Simulation summary

Q: What does DFT-r2SCAN give for BeS in P63mc?
A: The heat of formation is -1.22 eV atom⁻¹.
When BeS (F-43m) is measured, the formation enthalpy is -238 kJ/mol (298 K).

Q: What does HSE06 with spin–orbit coupling give for holes in KNO2 in Cm?
A: The largest ratio of power factor to scattering time at 300 K is 14 ×10¹⁰ W/(m K² s), the largest ratio of power factor to scattering time at 600 K is 23 ×10¹⁰ W/(m K² s) and the largest ratio of power factor to scattering time at 900 K is 23 ×10¹⁰ W/(m K² s).

Task: estimate the DFT-r2SCAN result for BiHP4O12 in P-1.
Answer: ε(0) 8.2

Q: What does r2SCAN+rVV10 give for BaLa2Te4 in Cmcm (remark: has imaginary modes; without LO-TO splitting)?
A: The ω_max(Γ) is 161 cm⁻¹.

Q: What does r2SCAN+rVV10 give for potassium triselenide in Cmc21 (absolute temperature 300 K)?
A: The lattice contribution to the thermal conductivity is 0.80 W/m-K, the isotopically pure lattice thermal conductivity is 0.80 W/m-K, the κph with boundary scattering for 100 nm grains is 0.66 W/m-K, the thermal diffusivity due to phonons is 0.60 mm²/s, the ρc_v is 1.34 MJ/(m³ K) and the specific-heat-weighted anharmonic phonon linewidth in percent of frequency is 3.8.

Q: What does DFT-r2SCAN give for CaAgPO4 in Cmcm?
A: The high-frequency dielectric constant ε∞ is 3.23, the phonon contribution to the static permittivity is 6.21, the refraction index is 1.80, the birefringence is 0.044, the optical reflectivity at photon energies below Eg is 0.081 and the electronic polarizability αe is 9.16 Å³ per formula unit.

Task: estimate the r2SCAN with spin–orbit coupling result for electrons in thallium(I) perchlorate in Pnma.
Answer: S at carrier concentration 1e+18 cm⁻³ and T = 600 K -664 μV K⁻¹, S at carrier concentration 1e+19 cm⁻³ and T = 600 K -466 μV K⁻¹, S at carrier concentration 1e+20 cm⁻³ and T = 600 K -274 μV K⁻¹ and S at carrier concentration 1e+21 cm⁻³ and T = 600 K -110 μV K⁻¹

Q: What does r2SCAN+U give for angelellite (Fe4O3(AsO4)2) in P-1 (absolute temperature 300 K)?
A: The lattice contribution to the thermal conductivity is 6.6 W/m-K, the isotopically pure lattice thermal conductivity is 6.6 W/m-K, the κph with boundary scattering for 100 nm grains is 4.3 W/m-K, the thermal diffusivity due to phonons is 2.4 mm²/s, the ρc_v is 2.71 MJ/(m³ K) and the specific-heat-weighted anharmonic phonon linewidth in percent of frequency is 2.1.

Task: estimate the r2SCAN+U result for NiCr2GeO6 in R3.
Answer: vibrational free energy at 50 K 77 meV atom⁻¹, vibrational free energy at 100 K 77 meV atom⁻¹, vibrational free energy at 200 K 72 meV atom⁻¹, vibrational free energy at 298 K 60 meV atom⁻¹, vibrational free energy at 600 K -9 meV atom⁻¹ and vibrational free energy at 1000 K -155 meV atom⁻¹

Task: estimate the DFT-r2SCAN result for SmNi4Si in Cmmm.
Answer: intrinsic resistivity at 300 K 17.0 micro-ohm cm

Task: estimate the DFT-r2SCAN result for Ge7Si25 in P1 (remark: signs depend on the cell's orientation).
Answer: piezoelectric charge coefficient d31 0.0 pC/N, piezoelectric charge coefficient d32 0.0 pC/N, piezoelectric charge coefficient d33 0.0 pC/N, piezoelectric charge coefficient d34 0.0 pC/N, piezoelectric charge coefficient d35 0.1 pC/N and piezoelectric charge coefficient d36 0.0 pC/N

Task: estimate the r2SCAN with spin–orbit coupling result for holes in Na8SnSi6O18 in R-3m (remark: The holes are so heavy that they may hop rather than move in bands, which the calculation assumes).
Answer: largest ratio of power factor to scattering time at 300 K 9.6 ×10¹⁰ W/(m K² s), largest ratio of power factor to scattering time at 600 K 10 ×10¹⁰ W/(m K² s) and largest ratio of power factor to scattering time at 900 K 10 ×10¹⁰ W/(m K² s)

Task: estimate the DFT-r2SCAN result for Ca2HfZrO6 in P21/c (absolute temperature 300 K).
Answer: lattice contribution to the thermal conductivity parallel to a 4.4 W/m-K, lattice thermal conductivity along the b axis 3.9 W/m-K and lattice thermal conductivity along [001] 4.8 W/m-K

Task: estimate the r2SCAN+rVV10 result for In4AsP3 in P-43m (at 300 K).
Answer: 3rd-order/2nd-order force ratio in percent for thermal displacements with classical statistics 18, percent 4-phonon contribution to τ⁻¹ of heat-carrying phonons 29 and percentage of lattice thermal conductivity from wave-like tunnelling 0.00

Task: estimate the DFT-r2SCAN result for Rb2PdF6 in P63mc.
Answer: highest phonon frequency ω_max 624 cm⁻¹, maximum ωLO(Γ) 624 cm⁻¹, average phonon wavenumber 246 cm⁻¹, ΘD from the first moment of the phonon DOS 472 K, widest phononic band gap 239 cm⁻¹ and zero-point energy 45.7 meV atom⁻¹

Q: What does HSE06 with spin–orbit coupling give for electrons in Cu3NbTe3S in R3m?
A: The largest ratio of power factor to scattering time at 300 K is 14 ×10¹⁰ W/(m K² s), the largest ratio of power factor to scattering time at 600 K is 28 ×10¹⁰ W/(m K² s) and the largest ratio of power factor to scattering time at 900 K is 35 ×10¹⁰ W/(m K² s).

Q: What does DFT-r2SCAN give for Sm2Be2GeO7 in P-421m?
A: The frequency of the highest polar LO mode is 1014 cm⁻¹.

Task: estimate the r2SCAN with spin–orbit coupling result for holes in LiNbO3-type zinc metatitanate.
Answer: S at carrier concentration 1e+18 cm⁻³ and T = 600 K 802 μV K⁻¹, S at carrier concentration 1e+19 cm⁻³ and T = 600 K 604 μV K⁻¹, S at carrier concentration 1e+20 cm⁻³ and T = 600 K 407 μV K⁻¹ and S at carrier concentration 1e+21 cm⁻³ and T = 600 K 223 μV K⁻¹

Q: What does DFT-r2SCAN give for ZrRuTe in F-43m?
A: The energy above the hull (EAH) is 0.0 meV atom⁻¹, the cohesive energy of the solid is 5.58 eV atom⁻¹, the ρ_calc is 8.53 g cm⁻³ and the formation energy with SOC is -0.816 eV atom⁻¹.

Q: What does r2SCAN+rVV10 give for CdI2-type zirconium diselenide?
A: The rms vibrational amplitude of zirconium along a single axis at T = 298 K is 0.101 angstrom and the rms vibrational amplitude of selenium along a single axis at T = 298 K is 0.095 angstrom.

Q: What does r2SCAN+rVV10 and r2SCAN give for Sr4GeTe5 in I4?
A: The largest longitudinal piezoelectric stress constant is 0.57 C/m2, the longitudinal d_max is 20.9 pC/N, the max. piezo charge constant d (shear mode) is 52.8 pC/N, the absolute value of the hydrostatic piezoelectric charge coefficient is 2.8 pC/N, the maximum longitudinal piezoelectric voltage coefficient is 77.1 mV m/N and the maximum k_t² is 2.3 %.

Task: estimate the DFT-r2SCAN result for Cu3AsSe4 in P-43m.
Answer: electron-phonon coupling parameter λep 0.32, percentage of the electron-phonon coupling constant λ from the three lowest branches 22 %, superconducting transition temperature 0.00 K, anisotropic Tc 0.00 K, electronic specific heat coefficient γ including electron-phonon enhancement 7.8 mJ/(K² mol of formula units) and N(EF) for both spins 0.31 per eV per atom

Q: What does DFT-HSE06 give for SrBi3Fe3TiO12 in R3?
A: The high-frequency dielectric constant ε∞ is 5.84, the refraction index is 2.42, the birefringence is 0.128, the optical reflectivity at photon energies below Eg is 0.172 and the electronic polarizability αe is 36.6 Å³ per formula unit.

Q: What does DFT-r2SCAN give for BaRuIrO6 in P312 (absolute temperature 600 K)?
A: The cutoff frequency for 50% of the phonon heat transport in 100 nm grains is 67 cm⁻¹ and the cutoff frequency for 90% of the phonon heat transport in 100 nm grains is 273 cm⁻¹.

Q: What does r2SCAN+rVV10 give for Ba4P2O in I4mm (remark: without LO-TO splitting)?
A: The ω_max(Γ) is 274 cm⁻¹.

Q: What does r2SCAN and r2SCAN+rVV10 give for BaSnOTe in Pnma?
A: The frequency of the highest polar LO mode is 576 cm⁻¹.

Task: estimate the DFT-r2SCAN result for Zn2GaO2N in Cmc21.
Answer: square of the largest thickness-shear coupling factor k 6.4 %, highest transverse thin-film piezoelectric coefficient e31,f 0.99 C/m2 and maximum energy harvesting figure of merit 10.1 GPa

Task: estimate the DFT-r2SCAN result for ZnGaAlS4 in I-4.
Answer: maximum Pockels coefficient r_max 2.34 pm/V, largest EO figure of merit n³r 26.9 pm/V and maximum n³r/ε with ε along the applied field 3.39 pm/V

Q: What does DFT-r2SCAN give for calcium pyrovanadate in P-1?
A: The rms vibrational amplitude of calcium along a single axis at T = 298 K is 0.096 angstrom, the rms vibrational amplitude of vanadium along a single axis at T = 298 K is 0.075 angstrom and the rms vibrational amplitude of oxygen along a single axis at T = 298 K is 0.102 angstrom.

Task: estimate the DFT-r2SCAN result for Sn2OF5 in C2/m.
Answer: dE_g/dT due to thermal expansion at 300 K 0.09 meV/K, lattice expansion contribution to the zero-point renormalization of the band gap 14 meV and thermal expansion contribution to the band gap renormalization at 300 K (including zero-point expansion) 36 meV

Q: What does DFT-r2SCAN give for Ba2Gd(BO3)2Cl in P21/m?
A: The square root of the a-axis mean-square displacement of Cl at 298 K is 0.115 angstrom, the rms displacement u_rms of Cl along [010] at T = 298 K is 0.150 angstrom and the rms vibrational amplitude of chlorine in the c direction at 298 K is 0.171 angstrom.

Task: estimate the PBEsol with spin–orbit coupling result for Hf2V3Co in R-3m.
Answer: phonon cutoff energy 41 meV